formula	case	method	remark	result
Mo thermal ALD process MoCl5/O2/H2 on Mo(111)	doses: 10 Pa for 2 s then 100 Pa for 10 s then 100 Pa for 10 s, with 5 s purges	a mean-field microkinetic model on rev-vdW-DF2 (worse than guessing on published processes)	this model missed its lab check; saturation is unsure, as dense layers rebuild the surface; etching; that may be false, as this functional puts deposition too far uphill	net Mo growth per cycle (400 °C) -6.4 atoms/nm²
thermal ALD of Mo3Si on Si-terminated Mo3Si(110) from MoO2Br2, then SiH3CH3	doses: 10 Pa for 2 s then 100 Pa for 10 s, with 5 s purges	a mean-field microkinetic model on optB88-vdW//rev-vdW-DF2 (worse than guessing on published processes)	this model missed its lab check; some by-products' volatility is assumed; saturation is unsure, as dense layers rebuild the surface; self-limited growth, off the film's composition, with solid C favoured	net Mo growth per cycle (400 °C) 4.0 atoms/nm²; net Si growth per cycle (400 °C) 7.9 atoms/nm²
thermal ALD of MoSi2 on the Si-terminated (112) face of MoSi2 in its tetragonal structure (MoF6 pulse then Si3H8 pulse)	doses: 10 Pa for 2 s then 100 Pa for 10 s, with 5 s purges	a mean-field microkinetic model on RPBE//rev-vdW-DF2 (worse than guessing on published processes)	this model missed its lab check; some by-products' volatility is assumed; saturation is unsure, as dense layers rebuild the surface; no growth of MoSi2; that may be false, as this functional puts deposition too far uphill; not yet steady	net Mo growth per cycle (100 °C) 0.00 atoms/nm²; net Si growth per cycle (100 °C) -0.025 atoms/nm²; net Mo growth per cycle (200 °C) 0.00 atoms/nm²; net Si growth per cycle (200 °C) 0.00 atoms/nm²; net Mo growth per cycle (300 °C) 0.00 atoms/nm²; net Si growth per cycle (300 °C) -0.086 atoms/nm²